First-principles data

| formula | space group | system | theory | calculated VBM–CBM gap [eV] |
|---|---|---|---|---|
| LaAlF6 | Fm-3m | ε = +2% along [110], all other strain components zero | DD-RSH-CAM | 13.98 |
| TiFe2Ga | Fm-3m | - | AM05 | 0.00 |
| Rb2SeCl4Br2 | I4/mmm | - | RS-DDH | 3.74 |
| SrLaAg2Si2 | Pmma | - | r2SCAN | 0.00 |
| TlPtBiO6 | P312 | - | r2SCAN | 0.00 |
| HfTe3Se | Ama2 | - | HSE06 | 0.00 |
| PbC2O4 | C2/c | +0.8% biaxial strain in the (010) plane | HSE06 | 4.29 |
| Sc5HfLi4 | P4/mmm | - | vdW-DF-cx | 0.00 |